Calculated properties

ωB97M-V/C-PCM//B3LYP-D4 predicts that the aqueous cleavage of the Si-O bond of SiF3-OSi(OH)3 (a cluster model of SiO2) by HF2⁻ (2 further explicit waters, etchant at 1 mol/L, associative path) (remark: this method missed its lab check) has a Gibbs energy barrier at 25 °C (largest rise from the reactants or any minimum reached first) of 34.1 kJ/mol and a log10 of the Eyring rate per bond in s⁻¹ (25 °C, 1 mol/L of etchant) of 6.8.
DLPNO-CCSD(T)/CBS//B3LYP-D4 plus ωB97M-V/SMD solvation predicts that the reaction in water of the OH⁻ anion with the silicon nitride model compound SiF$_{3}$-N(SiH$_{3}$)$_{2}$ to break the Si–N bond (1 extra explicit H2O, etchant concentration 1 mol/L, stepwise via adduct) (remark: this method missed its lab check; with so few waters the barrier may be far off; ωB97M-V's Si-N barriers are far below those from measured etch rates) has a Gibbs energy barrier at 25 °C (largest rise from the reactants or any minimum reached first) of 97.2 kJ/mol and a log10 of the Eyring rate per bond in s⁻¹ (25 °C, 1 mol/L of etchant) of -4.2.
PBE0-D3(BJ)/SMD//B3LYP-D4 gives the aqueous cleavage of the Si-O bond of Si(CH=CH2)(CH3)2-OSiH3 (a cluster model of a silylated oxide or low-k film) by F⁻ (with 3 extra explicit water molecules and 1 M etchant, via an associative route) (remark: this method missed its lab check) a Gibbs energy barrier at 25 °C (largest rise from the reactants or any minimum reached first) of 93.4 kJ/mol and a log10 of the Eyring rate per bond in s⁻¹ (25 °C, 1 mol/L of etchant) of -3.6.
ωB97M-V/C-PCM//B3LYP-D4 predicts that the aqueous cleavage of the Hf-N bond of Hf(NH2)3-NHHf(NH2)3 (a cluster model of a nitrogen-rich nitride of Hf) by OH⁻ (hydrolysis reaction, 3 additional explicit waters, etchant concentration 1 mol/L) (remark: this method missed its lab check; the metal has fewer neighbors than in many solids, so may react far more easily than its film; the metal may hold too few waters; ωB97M-V's barriers on metals are below measured ones; forms with a further bridge, which can be much lower, were left out) has a Gibbs energy barrier at 25 °C (largest rise from the reactants or any minimum reached first) of 95.0 kJ/mol and a log10 of the Eyring rate per bond in s⁻¹ (25 °C, 1 mol/L of etchant) of -3.9.
r2SCAN-D4/SMD//B3LYP-D4 predicts that the aqueous cleavage of the Ga-N bond of Ga(NH2)2(NH3)-NHGa(NH2)2(NH3) (a cluster model of GaN) by HF (3 further explicit waters, etchant at 1 mol/L, a path on which the metal first binds the new group) (remark: this method missed its lab check; the metal has fewer neighbors than in many solids, so may react far more easily than its film; the metal may hold too few waters; ωB97M-V's barriers on metals are below measured ones; forms with a further bridge, which can be much lower, were left out) has a Gibbs energy barrier at 25 °C (largest rise from the reactants or any minimum reached first) of 61.3 kJ/mol and a log10 of the Eyring rate per bond in s⁻¹ (25 °C, 1 mol/L of etchant) of 2.1.
ωB97M-V/C-PCM//B3LYP-D4 predicts that OH⁻ attack on a SiF$_{3}$-Ge(GeH$_{3}$)$_{3}$ cluster representing SiGe with Si–Ge bond rupture in aqueous medium (with 3 extra explicit water molecules and 1 M etchant, via an associative route) (remark: this method missed its lab check; rough, as its top isn't a saddle; ωB97M-V's barriers for Ge and SiGe are far above those from measured etch rates) has a Gibbs energy barrier at 25 °C (largest rise from the reactants or any minimum reached first) of 45.7 kJ/mol and a log10 of the Eyring rate per bond in s⁻¹ (25 °C, 1 mol/L of etchant) of 4.8.
ωB97M-V/C-PCM//B3LYP-D4 gives the aqueous cleavage of the Si-H bond of SiF3-H by acid hydrolysis with H3O⁺ (3 further explicit waters, etchant at 1 mol/L, associative path) (remark: this method missed its lab check; probably too high, as the hydronium must stay beside the bond) a Gibbs energy barrier at 25 °C (largest rise from the reactants or any minimum reached first) of 117.1 kJ/mol and a log10 of the Eyring rate per bond in s⁻¹ (25 °C, 1 mol/L of etchant) of -7.7.
LC-ωPBE-D3(BJ)/SMD//B3LYP-D4 gives NH$_{3}$-assisted hydrolysis of the Ge–Si bond in the SiGe cluster model Ge(SiH$_{3}$)$_{3}$-SiH$_{3}$ in aqueous solution (3 more waters included explicitly, 1 mol dm⁻³ etchant, proceeds directly with no adduct) (remark: this method missed its lab check; ωB97M-V's barriers for Ge and SiGe are far above those from measured etch rates) a Gibbs energy barrier at 25 °C (largest rise from the reactants or any minimum reached first) of 198.5 kJ/mol and a log10 of the Eyring rate per bond in s⁻¹ (25 °C, 1 mol/L of etchant) of -22.0.